{"formula": "LiBaAs", "sg": "P-6m2", "xc": "r2SCAN+rVV10", "remark": "the crystal is unstable", "negative of the reaction energy for O2 uptake [eV per molecule]": 9.29}
{"formula": "CuZn(OH)2F2", "sg": "Fdd2", "xc": "r2SCAN+rVV10", "atomic volume [Å³/atom]": 8.7}